First-principles data

crystal	symmetry	method	remark	result
MgLaNi2Ga2	P-3m1	PET-OMat-S (machine-learned potential)	-	formation energy -0.48 eV per atom
Mg3HgRhNi	C2	PET-OMat-S (machine-learned potential)	-	transverse speed of sound in a polycrystal 1.994 km/s; elastic Debye temperature 251.2 K
InGaAlPTe3	Cm	vdW-DF3-opt1	doubtful: the gap is so narrow that the bands may be crossed or inverted	calculated band gap 0.13 eV
In2BN2P	Imm2	PET-OMat-S (machine-learned potential)	-	volume 14.5 Å³ per atom